According to HSE06 ΔSCF on r2SCAN geometries, a Zn atom (neighbours O at 1.99, 2.03, 2.06 and 2.08 Å; H at 1.73 Å; nearest metal In at 2.93 Å; 1.73 Å from the defect) at an O vacancy with one H 2.7 Å away (charge -1; as H on metal; the missing O was bonded to 1 In and 2 Zn; the metals nearest to the vacant site are Zn at 1.2 Å, Zn at 1.8 Å, In at 2.3 Å, Ga at 2.9 Å and Ga at 2.9 Å) in amorphous-phase InGaZnO4 (remark: not checked against measurements; a learned potential made the glass; metals trap two of the electrons, and in HSE06 such forms are almost never as stable as charge +1; without the cell's charged background, about 0.2 eV higher per unit of positive charge) has a core-level Zn 2p binding-energy shift (relative to its element's mean in the defect-free film) of -0.15 eV.
At the RPBE//rev-vdW-DF2 level, AlH(CH3)2* → Al(CH3)2* + H* on Al/Ni-terminated NiAl(110) with 3.2 preadsorbed PF3 per nm² (slab area 0.94 × 10⁻¹⁴ cm² per cell) shows an activation barrier from the adsorbed reactant of 0.05 eV, a reverse activation barrier from the separately adsorbed products of 0.22 eV, an energy of the transition state relative to the gas-phase reactant of -0.42 eV and an energy of the transition state less that on the clean surface, both relative to the gas of 0.59 eV.
According to r2SCAN+rVV10, the reaction Ga-O + H2S → Ga-SH + H-O of one molecule with one Ga-O bond in vitreous Ga2O3 (for one 1.91 Å Ga–O bond chosen for its low-energy transition state, attacked Ga coordinated by 5 O, leaving O by 3 Ga, Ga–O–Ga angles 120° and 121° to that bond) (remark: a learned potential made the glass; other bonds change too; the attacked bond doesn't fully break) has a zero-point correction to the reaction energy (from the free gas and the empty glass) of 0.18 eV.
According to RPBE//rev-vdW-DF2, the surface reaction N2O* → N2* + O* over Ru(0001) in the presence of 2.5 adsorbed acac groups per nm² (1.59 nm² cell, acac: acetylacetonate) (remark: not checked against measurements) has a reaction energy (each species adsorbed separately) of -2.93 eV.
At the r2SCAN level, a complex of an Al-for-Zn substitution and a Li-for-Zn substitution in zinc-blende ZnSe (F-43m, #216) (charge 0, Cs symmetry, atom: the defect's Li, with 4 Se as neighbours) shows a single-atom (Einstein) wavenumber (stiffest axis, with all other atoms held) of 383 cm-1, a single-atom (Einstein) wavenumber (middle axis, with all other atoms held) of 380 cm-1 and a single-atom (Einstein) wavenumber (softest axis, with all other atoms held) of 351 cm-1.
According to HSE06, F on O's site next to Lu on Hf's site in monoclinic HfO2 (P21/c) (charge +1, spin 1/2, on the O site with 3 Hf at a mean 2.08 Å, about C1 symmetry, nucleus: O with 2 Hf at 2.13 to 2.15 Å and 1 Lu at 2.38 Å, with the most spin) has a net p spin on the atom (in its PAW sphere) of 0.607 electrons.
According to HSE06 on r2SCAN+rVV10 geometries, zb-GaN:Be,Si with Be on 16.7% and Si on 16.7% of cation sites (stress-free, Ga32Be8Si8N48 SQS supercell, one configuration) (remark: not checked against measurements) has an energy relative to the wurtzite phase of -12.1 meV per formula unit.
According to HSE06, a complex of a B-for-Al substitution and a Li-for-Al substitution in wurtzite aluminum nitride (P63mc, #186) (charge -1, spin 1/2, about C1 symmetry, nucleus: N with 4 Al at 1.88 to 1.90 Å, 2.93 Å from the atom with the most spin) has an isotropic ¹⁴N hyperfine coupling a of 1.90 MHz, an axial ¹⁴N hyperfine coupling b (A∥ = a + 2b) of 1.43 MHz, a quadrupole coupling eQVzz/h of ¹⁴N of -0.11 MHz, a field-gradient asymmetry η of 0.79, a net spin on the atom (in its Voronoi cell) of 0.023 electrons and a net s spin on the atom (in its PAW sphere) of 0.001 electrons.
According to r2SCAN, nitrogen-doped InP (F-43m) with a dopant concentration of 6.1×10²⁰ atoms/cm³ (3.12% of the phosphorus replaced) (without spin-orbit coupling, r2SCAN+rVV10 cell size and shape kept as before doping, periodically spaced neutral dopants) (remark: not checked against measurements) has a shift on doping of the lowest level into which the conduction band edge splits of -0.399 eV, a spectral weight of the lowest level into which the conduction band edge splits of 72 %, a shift on doping of the second-lowest level into which the conduction band edge splits of 0.502 eV and a spectral weight of the second-lowest level into which the conduction band edge splits of 23 %.
According to RPBE//rev-vdW-DF2, an adlayer of Me-amd on Al/Cu-terminated θ-CuAl2(101) (1.88 nm² cell, Me-amd: N,N'-dimethylacetamidinate) (remark: not checked against measurements) has a mean formation energy per adsorbate (0.5 per nm², against CH4(g), NH3(g) and H2(g)) of 4.62 eV, a mean formation energy per adsorbate (1.1 per nm², against CH4(g), NH3(g) and H2(g)) of 4.69 eV, a mean formation energy per adsorbate (2.1 per nm², against CH4(g), NH3(g) and H2(g)) of 4.81 eV, a mean formation energy per adsorbate (2.7 per nm², against CH4(g), NH3(g) and H2(g)) of 5.01 eV and a mean formation energy per adsorbate (3.2 per nm², against CH4(g), NH3(g) and H2(g)) of 5.24 eV.
According to r2SCAN+rVV10, a bilayer of WSiGeN4 (N-Si-N-W-N-Ge-N from the bottom) on WSiGeN4 (N-Ge-N-W-N-Si-N from the bottom) sliding from AbBcBbA BcCaCcB to AbBcBbA CaAbAaC stacking (sites lettered from the bottom, anions in capitals) (remark: this method missed its lab check) has a width of a shear domain wall (Frenkel-Kontorova model) of 6.72 nm.
At the PBEsol on r2SCAN geometries level, an interstitial La impurity in hydrogenated silicon carbonitride dielectric (amorphous SiCN:H, [H] = 21 at.%) (charge +3, Fermi level at the gap centre, ⟨lowest-energy site⟩ averaged over the simulation cells) (remark: not checked against measurements; the glass is a bond-switching model; the guest binds to a flaw of the glass in some cells; the glass settled further in some cells) shows a solution energy (against bulk La) of -0.57 eV and a solution energy (against a free La atom) of -5.32 eV.